r²SCAN+rVV10 run on MgF2(110), ligand transfer F* + SiCl2(CH3)2 → Cl* + SiFCl(CH3)2, which hands Cl to a top Mg atom (originally bonded to 5 F), 1.58 nm² cell finished: Bader charge of the reacting Mg atom at the transition state = 1.79 e, Bader charge of the reacting F atom at the transition state = -0.89 e, Bader charge of the reacting Si atom at the transition state = 2.91 e, Bader charge of the reacting Cl atom at the transition state = -0.79 e
r²SCAN+rVV10 run on unpassivated MgO(100) surface, etch step CH2F2(g) → CH2F (on 1 Mg and 1 O) + F (on 1 Mg) (CH2F2 breaking its C-F bond), 1.41 nm² slab model (remark: charges from the smooth valence density) finished: Bader charge of the reacting Mg atom at the transition state = 1.69 e, Bader charge of the reacting O atom at the transition state = -1.43 e, Bader charge of the reacting C atom at the transition state = 0.85 e, Bader charge of the reacting F atom at the transition state = -0.71 e